Calculated properties

Task: estimate the HSE06 hybrid DFT result for BaKB5O9 (P2_1/c) (at the r²SCAN equilibrium geometry).
Answer: calculated minimum direct band gap 6.82 eV

Task: estimate the G₀W₀@PBE result for NaCl-type potassium iodide (geometry optimized at the r²SCAN+rVV10 level).
Answer: calculated minimum direct band gap 6.25 eV
As measured, it has a band gap of 6.0 eV (rocksalt).